Simulation summary

compound & space group & case & functional & remark & length of the most stretched Ni–Al bond at 15% tensile strain [Å] & length of the most stretched Ni–Al bond at 17.5% tensile strain [Å] & length of the most stretched Ni–Al bond at 20% tensile strain [Å] & length of the most stretched Ni–Al bond at 22.5% tensile strain [Å] & length of the most stretched Ni–Al bond at 25% tensile strain [Å] & length of the most stretched Ni–Al bond at 27.5% tensile strain [Å] \\
\hline
NiAl (nickel monoaluminide) & Pm-3m, no. 221 & under uniaxial tension along [111], all other stress components relaxed & r2SCAN meta-GGA & past the first instability in r2SCAN & 2.849 & 2.911 & 2.973 & 3.035 & 3.097 & 3.158 \\